First-principles data

When Mo(cyclo[CCHCHCHCH]) adsorbed on Mo(111) is calculated with RPBE//rev-vdW-DF2 (remark: the same calculation in rev-vdW-DF2 missed its lab check), the energy of formation from Mo(s), CH₄(g) and H₂(g) is 5.77 eV.
We ran r2SCAN+rVV10//rev-vdW-DF2 on SiCl₂CH₃ on the Si-terminated (101̄2) surface of NbSi₂ (remark: the same calculation in rev-vdW-DF2 missed its lab check) and found that its energy of formation from CH₄(g), SiH₄(g), HCl(g) and H₂(g) is -2.37 eV.
We ran HISS on interstitial F in amorphous In-Zn oxide (In:Zn = 2:1) (at a site where it rests at charge -1 as a fluoride ion, with F bonded to Zn at 1.99 Å, Zn at 2.17 Å, In at 2.55 Å, Fermi level at the conduction band minimum, against ½F2) (remark: a learned potential made the glass; not checked against measurements; one site in one model) and found that its charged-state formation energy (q = -1) is -3.50 eV.
We ran r2SCAN+rVV10//rev-vdW-DF2 on star-C4 adsorbed on Ru/Si-terminated CsCl-type RuSi(110) (star-C4: three bare carbon atoms around a fourth) (remark: the same calculation in rev-vdW-DF2 missed its lab check) and found that its formation energy with CH₄(g) and H₂(g) as reference states is 9.45 eV.
We ran rev-vdW-DF2 on SiHCH₂CHCH₂ on the Si-terminated (111) surface of NiSi₂ (remark: this method missed its lab check) and found that its formation energy referenced to gas-phase CH₄, SiH₄ and H₂ is 1.69 eV.
When CH2CHC adsorbed on Si/Ti-terminated C54-TiSi2(131) (axes a < b < c) is calculated with optB88-vdW//rev-vdW-DF2 (remark: the same calculation in rev-vdW-DF2 missed its lab check), the formation energy with CH₄(g) and H₂(g) as reference states is 2.50 eV.
When SiHCH₃/RhSi(011) (MnP-type, Si-terminated, axes b < a < c) is calculated with RPBE//rev-vdW-DF2 (remark: the same calculation in rev-vdW-DF2 missed its lab check), the formation energy referenced to gas-phase CH₄, SiH₄ and H₂ is -0.13 eV.
We ran optB88-vdW//rev-vdW-DF2 on OSiO adsorbed on Si-terminated CoSi2(111) (remark: the same calculation in rev-vdW-DF2 missed its lab check) and found that its formation energy referenced to gas-phase H₂O, SiH₄ and H₂ is -2.53 eV.
We ran DD-PBE0 on O-site Cl in amorphous In-Zn mixed oxide ([In]:[Zn] = 5:1) (O site, d(In–O) = 2.09, 2.10, 2.16 Å in the defect-free cell, E_F = E_CBM, chemical potentials from ½Cl₂ and ½O₂) (remark: a learned potential made the glass; not checked against measurements; one site in one model; may include the glass's own relaxation; includes a lasting rearrangement of the glass) and found that its charged-state formation energy (q = +1) is 1.44 eV.
When cyclo[C(C)CCHCHCHCH] adsorbed on Ru(10-15) is calculated with RPBE//rev-vdW-DF2 (remark: the same calculation in rev-vdW-DF2 missed its lab check), the formation energy with CH₄(g) and H₂(g) as reference states is 8.30 eV.
When HCOO adsorbed on Rh(111) precovered with 4.0 C per nm² (1.01 nm² cell) is calculated with RPBE//rev-vdW-DF2 (remark: the same calculation in rev-vdW-DF2 missed its lab check on clean surfaces), the formation energy referenced to gas-phase H₂O, CH₄ and H₂ is 2.29 eV and the change in E_ads with respect to the pristine surface (positive = less strongly bound) is 0.29 eV.
When CHCHCO adsorbed on Co(0001) is calculated with RPBE//rev-vdW-DF2 (remark: the same calculation in rev-vdW-DF2 missed its lab check), the formation energy referenced to gas-phase CH₄, H₂O and H₂ is 5.06 eV.
When CH₂C(CH₂)N(ads) on (Ni,Si)-terminated NiSi(111) (Si precoverage = 13.0 atoms/nm²) (1.16 nm² surface supercell) is calculated with RPBE//rev-vdW-DF2 (remark: the same calculation in rev-vdW-DF2 missed its lab check on clean surfaces), the formation energy referenced to gas-phase CH₄, NH₃ and H₂ is 3.71 eV.
We ran HSE06 (relaxed in HSE06) on F at an interstitial site in amorphous InGaZnO₄ formed by cooling at 3 K/ps (site occupied as fluoride at defect charge -1, F lying 2.08 Å from one Ga and 2.15 and 2.17 Å from two Zn cations, electron chemical potential at the CBM, ½F₂ reference state) (remark: a learned potential made the glass; not checked against measurements; one site in one model) and found that its charged-state formation energy (q = -1) is -3.20 eV.
When a peroxide defect formed by hole self-trapping (charge state +2) in amorphous In-Ga-Zn-O (In:Ga:Zn = 2:1:1) (on atoms within a few Å of an O site at the top of the valence band, originally bonded to Ga at 1.94 Å, Zn at 1.95 Å, In at 2.06 Å, Fermi level at the conduction band minimum, against the perfect film) is calculated with HSE06 (remark: a learned potential made the glass; not checked against measurements, and a related check on crystals missed; one site in one model), the charged-state formation energy (q = +2) is 2.75 eV.
We ran optB88-vdW//rev-vdW-DF2 on BBB* on Al/Co-terminated CoAl(110) (remark: the same calculation in rev-vdW-DF2 missed its lab check) and found that its formation energy with BH₃(g) and H₂(g) as reference states is -2.31 eV.